Computed values

r2SCAN+rVV10 run on Li3Ce3PuSe8 [R-3m] finished: sizes of spin moments (with spin-orbit coupling, Ce) = 0.86 μB, sizes of spin moments (with spin-orbit coupling, Pu) = 4.26 μB, net spin moment (with spin-orbit coupling) = 6.83 μB per formula unit
r2SCAN+U run on VNpCsI6 [P312, no. 149] finished: sizes of spin moments (with spin-orbit coupling, Np) = 3.74 μB, sizes of spin moments (with spin-orbit coupling, V) = 2.73 μB, net spin moment (with spin-orbit coupling) = 6.89 μB per formula unit